Computed values

compound & symmetry & theory & result \\
\hline
Nb$_5$Ru$_6$Ga & C2/m, #12 & r2SCAN & formation energy -0.34 eV per atom \\
K3Ca4F12 & Im-3 & r2SCAN & Bader volume averaged over K sites 19.9 Å³; Bader volume averaged over Ca sites 11.7 Å³; Bader volume averaged over F sites 17.7 Å³ \\